When NaCl-type InP (-2.25% [111] uniaxial strain) is calculated with M06-SX, the density of states N(E) averaged over approximately E<sub>F</sub> ± 0.2 eV is 0.355 states/eV per atom, the average v<sub>F</sub> is 8.920 10⁵ m/s, the strain energy per atom is 2.732 meV/atom and the uniaxial tensile stress (negative in compression) is -1.591 GPa.

When Sr2HfAlO6 (Fm-3m) is calculated with r2SCAN meta-GGA, the density of states N(E) averaged over approximately E<sub>F</sub> ± 0.2 eV is 0.469 states/eV per atom.

We ran DFT (PBEsol) on Nb2Cu (I4/mcm) and found that its density of states N(E) averaged over approximately E<sub>F</sub> ± 0.2 eV is 0.878 states/eV per atom.

When ScAgZnAl (F-43m, #216) ((001)-plane biaxial strain: +2%) is calculated with DFT-LDA (remark: doubtful: the average over energy may be far from the value at the Fermi level itself, and can even change the other way), the density of states N(E) averaged over approximately E<sub>F</sub> ± 0.2 eV is 0.309 states/eV per atom.

When Ge<sub>2</sub>STe<sub>3</sub> (Cm, #8) is calculated with rVV10, the density of states N(E) averaged over approximately E<sub>F</sub> ± 0.2 eV is 0.422 states/eV per atom.

When TiSi (Cmcm, #63) is calculated with DFT-LDA, the density of states N(E) averaged over approximately E<sub>F</sub> ± 0.2 eV is 0.367 states/eV per atom and the average v<sub>F</sub> is 3.418 10⁵ m/s.

We ran OFR2 on SrNiAuCd (R3m, #160) and found that its density of states N(E) averaged over approximately E<sub>F</sub> ± 0.2 eV is 0.478 states/eV per atom and its average v<sub>F</sub> is 5.351 10⁵ m/s.

We ran r2SCAN meta-GGA on SrNi<sub>2</sub>In<sub>3</sub> (P6/mmm, #191) and found that its density of states N(E) averaged over approximately E<sub>F</sub> ± 0.2 eV is 0.660 states/eV per atom, its unscreened plasma energy averaged over polarisation directions is 5.236 eV, its free-carrier plasma energy in the ab plane is 4.780 eV, its Drude plasma energy ħω_p along the c axis is 6.046 eV, its ⟨ρλ⟩ (orientational average) is 11.29 10⁻¹⁶ Ω m² and its basal-plane ρλ is 12.24 10⁻¹⁶ Ω m².

We ran optPBE-vdW on TaNbP2 (Pmm2) and found that its density of states N(E) averaged over approximately E<sub>F</sub> ± 0.2 eV is 0.115 states/eV per atom.

We ran r2SCAN+SOC on Hf3TiC4 (I4/mmm) and found that its density of states N(E) averaged over approximately E<sub>F</sub> ± 0.2 eV is 0.123 states/eV per atom.

We ran revTPSS on LaGaSi (P-6m2, #187) and found that its density of states N(E) averaged over approximately E<sub>F</sub> ± 0.2 eV is 0.253 states/eV per atom and its average v<sub>F</sub> is 4.573 10⁵ m/s.

When BaSrGa2 (P4/mmm) is calculated with DFT-LDA, the density of states N(E) averaged over approximately E<sub>F</sub> ± 0.2 eV is 0.628 states/eV per atom and the average v<sub>F</sub> is 5.165 10⁵ m/s.

When Y5Co4Cu (P4/mmm) is calculated with WC, the density of states N(E) averaged over approximately E<sub>F</sub> ± 0.2 eV is 0.658 states/eV per atom, the spin polarization ratio near the Fermi energy is -3.02 % and the largest on-site spin moment is 0.831 Bohr magnetons.

We ran r2SCAN meta-GGA on CsCl-type NiMn (+3% [001] uniaxial strain) and found that its density of states N(E) averaged over approximately E<sub>F</sub> ± 0.2 eV is 0.440 states/eV per atom, its average v<sub>F</sub> is 4.781 10⁵ m/s, its spin polarization ratio near the Fermi energy is -27.63 %, its largest on-site spin moment is 3.850 Bohr magnetons, its strain energy per atom is 1.763 meV/atom and its uniaxial tensile stress (negative in compression) is 1.143 GPa.

When Pt<sub>5</sub>Ag (Cmmm, #65) is calculated with DFT (PBEsol), the density of states N(E) averaged over approximately E<sub>F</sub> ± 0.2 eV is 1.134 states/eV per atom, the arithmetic mean of the Voigt and Reuss shear moduli is 76.07 GPa, the Young's modulus (Voigt–Reuss–Hill average) is 207.6 GPa, the Hill-averaged Poisson ratio is 0.365, the longitudinal wave velocity of the polycrystalline aggregate is 4.254 km s⁻¹ and the polycrystalline transverse sound velocity is 1.964 km s⁻¹.

When InZr3 (I4/mmm) is calculated with r2SCAN meta-GGA, the density of states N(E) averaged over approximately E<sub>F</sub> ± 0.2 eV is 0.841 states/eV per atom, the average v<sub>F</sub> is 3.328 10⁵ m/s, the unscreened plasma energy averaged over polarisation directions is 3.734 eV, the free-carrier plasma energy in the ab plane is 4.258 eV, the Drude plasma energy ħω_p along the c axis is 2.360 eV and the ⟨ρλ⟩ (orientational average) is 14.14 10⁻¹⁶ Ω m².